Crystal	Space group	System	Method	Remark	Migration barrier for interstitial Cu along the easiest path [eV]
BaGa2O4 (barium gallate)	No. 14	-	r²SCAN (on a learned potential's structures, which DFT didn't relax again where its forces were small, with any size correction from that potential's own relaxations)	-	1.676
Hf1 La1 O6 Sb1	No. 149	-	r²SCAN (on a learned potential's structures, which DFT didn't relax again where its forces were small, with any size correction from that potential's own relaxations)	here with no correction for the supercell's size	0.272
SrGa2O4 (strontium gallate)	No. 14	-	r²SCAN (on a learned potential's structures, which DFT didn't relax again where its forces were small, with any size correction from that potential's own relaxations)	-	1.691
keatite (SiO2)	P43212	-	r²SCAN (on a learned potential's structures, which DFT didn't relax again where its forces were small, with any size correction from that potential's own relaxations)	-	0.244
olivine magnesium orthogermanate	-	-	r²SCAN (on a learned potential's structures, which DFT didn't relax again where its forces were small, with any size correction from that potential's own relaxations)	-	0.983
K3Cr(O2)4	I-42m	ion: Cu, by: interstitial, directions: 1	r²SCAN (on a learned potential's structures, which DFT didn't relax again where its forces were small, with any size correction from that potential's own relaxations)	-	0.739
spinel ZnIn2O4	Fd-3m	ion: Cu, by: interstitial, directions: 1	r²SCAN (on a learned potential's structures, which DFT didn't relax again where its forces were small, with any size correction from that potential's own relaxations)	-	0.311
rutile germanium(IV) oxide	-	-	r²SCAN (on a learned potential's structures, which DFT didn't relax again where its forces were small, with any size correction from that potential's own relaxations)	-	0.073
B1 Ca3 O3 Sb1	No. 194	-	r²SCAN (on a learned potential's structures, which DFT didn't relax again where its forces were small, with any size correction from that potential's own relaxations)	-	0.298
Na1 O6 Sr3 Ta1	No. 167	-	r²SCAN (on a learned potential's structures, which DFT didn't relax again where its forces were small, with any size correction from that potential's own relaxations)	-	0.818
Ba2 O3 Zn1	No. 15	-	r²SCAN (on a learned potential's structures, which DFT didn't relax again where its forces were small, with any size correction from that potential's own relaxations)	-	0.933
Bi2 O9 Si3	No. 176	-	r²SCAN (on a learned potential's structures, which DFT didn't relax again where its forces were small, with any size correction from that potential's own relaxations)	here with no correction for the supercell's size	0.709